DFT results

Calculations on chromium replacing niobium in cubic double perovskite NbAlSr<sub>2</sub>O<sub>6</sub> (1-in-4 replacement) with r²SCAN (remark: doubtful) yield a substitutional energy of 4.9 eV.

Calculations on oxygen replacing nitrogen (next to 2 Nb and 4 W) in W<sub>2</sub>NbCN<sub>2</sub> [Amm2, #38] (dopant: O, 10%) with r²SCAN yield a density of states N(E) averaged over approximately E<sub>F</sub> ± 0.4 eV of 0.344 states/eV per atom.